Q: What does MACE-MPA-0 (machine-learned potential) give for Pb4BeS4Te (I4/m)?
A: The ΔEf is -0.4 eV atom⁻¹.

Task: estimate the r²SCAN result for Ti8CoPd3 (P4/mmm) (+3% biaxial strain in the (110) plane, other dimensions held).
Answer: magnetic moment per atom 0.1 μB/atom

Q: What does r2SCAN+D3(BJ) give for Nb4Se3S5 (P3m1)?
A: The near-Fermi-level density of states (DOS, window half-width ≈ 0.4 eV) is 0.530 states/eV per atom and the configurational energy relative to the ordered Cm structure containing 58% unlike pairs is 1.446 meV/atom.

Task: estimate the r²SCAN result for YCo2B2 (Fddd).
Answer: near-Fermi-level density of states (DOS, window half-width ≈ 0.2 eV) 0.419 states/eV per atom

Task: estimate the PET-OMat-S (machine-learned potential) result for Co3Ni (P-6m2) ((0001) in-plane biaxial strain of -0.5%).
Answer: strain energy 0.655 meV/atom and avg. in-plane stress (+ = tension) -1.956 GPa

Task: estimate the PBEsol result for Mg2VO3 (Immm).
Answer: calculated band-gap energy 1.1 eV

Q: What does HSE06 give for CaPdPO6 (P312) ((0001) in-plane biaxial strain of -2.4%) (remark: doubtful: the average over energy may be far from the value at the Fermi level itself, and can even change the other way)?
A: The near-Fermi-level density of states (DOS, window half-width ≈ 0.2 eV) is 0.444 states/eV per atom.

Q: What does LDA give for SrAg5 (F-43m)?
A: The ΔEf is -0.2 eV atom⁻¹.

Q: What does r²SCAN give for LaPtPdIn (P6_3mc)?
A: The calculated band-gap energy is 0.0 eV.

Q: What does PET-OMat-S (machine-learned potential) give for YAu4In (Cmmm)?
A: The average volume per atom is 21 Å^3/atom.

Task: estimate the PBEsol result for Ir2HgGa (P4/mmm) (remark: doubtful: two programs disagree under PBEsol).
Answer: E − E(Fm-3m ordering) -142.3 meV/atom

Task: estimate the LDA result for PbHg4S3Se2 (I4mm).
Answer: calculated band-gap energy 0.0 eV

Q: What does MS-PBEl give for GeHfO3 (Pm-3m) (at 6 GPa) (remark: doubtful)?
A: The hole eff. mass (directional harmonic avg.) is 1.568 m0.

Task: estimate the OFR2 result for Cd4MgSTe4 (R3m).
Answer: conduction-band effective mass 0.12 m0

Q: What does PBEsol give for KPdF6 (R-3m)?
A: The average volume per atom is 15 Å^3/atom.

Task: estimate the r²SCAN result for Zr5Ge3 (P63/mcm) (at 3 GPa).
Answer: a 8.023 Å, c lattice constant 5.570 Å, volumetric mass density 7.209 g/cm³, mean nearest-neighbor separation 2.751 Å, minimum first-shell distance around Zr 2.739 Å and longest Zr–neighbour distance in the first coordination sphere 3.522 Å
In the lab, Zr5Ge3 (Mn5Si3 type, P63/mcm) at ambient pressure shows a = 7.99 Å (at 31.2% Ge) and a density of 7.29 g/cm³ (x-ray density).

Q: What does HSE06+D3(BJ) give for TaPt3Se8 (C2/m) (+1.6% [001] uniaxial strain, lateral dimensions fixed)?
A: The near-Fermi-level density of states (DOS, window half-width ≈ 0.4 eV) is 0.232 states/eV per atom, the strain energy is 2.614 meV/atom and the uniaxial stress (tension positive) is 2.523 GPa.

Task: estimate the PBEsol result for Lu3Zn4Si2 (P-62m).
Answer: near-Fermi-level density of states (DOS, window half-width ≈ 0.2 eV) 0.343 states/eV per atom, Voigt–Reuss–Hill shear modulus 71.04 GPa, modulus of elasticity (Hill average) 171.7 GPa, elastic modulus C11 173.8 GPa, elastic modulus C12 50.24 GPa and elastic modulus C13 64.72 GPa

Task: estimate the HSE06 result for Li2LaYS4 (I-4m2).
Answer: a 5.555 Å, c lattice constant 11.51 Å, volumetric mass density 3.458 g/cm³ and mean nearest-neighbor separation 2.751 Å

Task: estimate the r²SCAN result for Cu7Cd (Fm-3m) (+0.75% strain applied along the [001] axis).
Answer: near-Fermi-level density of states (DOS, window half-width ≈ 0.2 eV) 0.300 states/eV per atom, strain energy 0.126 meV/atom and uniaxial stress (tension positive) 0.573 GPa

Task: estimate the WC result for Mo3CrN4 (R-3m) (remark: doubtful).
Answer: magnetic moment per atom 0.3 μB/atom

Q: What does HSE06+D3 give for Bi3SbS2Te4 (R3m)?
A: The average volume per atom is 31 Å^3/atom.

Task: estimate the EAM (force field) result for Co4Ni (Immm) ((100) in-plane biaxial strain of -1.6%).
Answer: strain energy 5.972 meV/atom and avg. in-plane stress (+ = tension) -4.850 GPa

Q: What does r²SCAN give for MoCoGe (Pnma) (on the lattice of NbCoGe)?
A: The near-Fermi-level density of states (DOS, window half-width ≈ 0.4 eV) is 0.826 states/eV per atom.